{"formula": "vanadium aluminium carbide", "sg": "P6_3/mmc", "case": "added Nb atom, kick-out configuration on an V site", "xc": "r²SCAN", "local magnetic moment on Nb [Bohr magnetons]": 0, "defect relaxation volume [Å^3]": 20.9, "minimum Nb-C distance [angstrom]": 2.13, "minimum Nb-Al distance [angstrom]": 2.72}